Simulation summary

r2SCAN+rVV10 gives the reaction O-H* + O-Hf(OH)3* → (O)2Hf(OH)2* + H2O (condensation; following O-H* + HfCl4 → O-HfCl3* + HCl and then O-HfCl3* + H2O → O-HfCl2(OH)* + HCl and then O-HfCl2(OH)* + H2O → O-HfCl(OH)2* + HCl and then O-HfCl(OH)2* + H2O → O-Hf(OH)3* + HCl; the grafted Hf is bonded to one O and one OH of the surface) on amorphous SiO$_{2}$ with 4.1×10¹⁴ OH/cm² (lateral cell area of 1.45 nm²) (remark: may be largely strain; one patch of a glass that a learned potential made) a d_Hf-O (new bond, final state) of 2.00 Å. r2SCAN+rVV10 predicts that the reaction HfCp(NMe2)3 → Hf(C5H5)(NMe2)2* + NMe2* (dissociative adsorption) on bare HfO$_{2}$($\bar{1}$11) in the monoclinic phase (lateral cell area of 1.31 nm²) has a d_Hf-O (new bond, final state) of 2.06 Å and a d_N-Hf (new bond, final state) of 2.10 Å. r2SCAN+rVV10 predicts that the reaction Hf(OtBu)4 → Hf(OtBu)3* + OtBu* (Hf(OtBu)4 = tetrakis(tert-butoxo)hafnium) on hydroxylated monoclinic ZrO2(-111), with 4.5 bridging OH per nm² (1.33 nm² cell) has a r(Hf–O) for the bond formed, product structure of 2.23 Å and a r(O–Zr) for the bond formed, product structure of 1.96 Å. r2SCAN+rVV10 gives the reaction O-H* + HfCp(OMe)3 → O-Hf(C5H5)(OMe)2* + MeOH (HfCp(OMe)3 = (cyclopentadienyl)trimethoxohafnium) on amorphous TiO$_{2}$ with 4.1 OH per 100 Å² of surface (slab cell with a surface area of 1.46 nm²) (remark: one patch of a glass that a learned potential made) a r(Hf–O) for the bond formed, product structure of 2.07 Å. r2SCAN+rVV10 gives the reaction O-H* + HfCp2Cl2 → O-Hf(C5H5)Cl2* + CpH (HfCp2Cl2 = dichlorobis(cyclopentadienyl)hafnium) on amorphous Al$_{2}$O$_{3}$ with 7.2 OH per 100 Å² of surface (slab cell with a surface area of 1.11 nm²) (remark: one patch of a glass that a learned potential made; the slab has a lower form) a r(Hf–O) for the bond formed, product structure of 1.85 Å.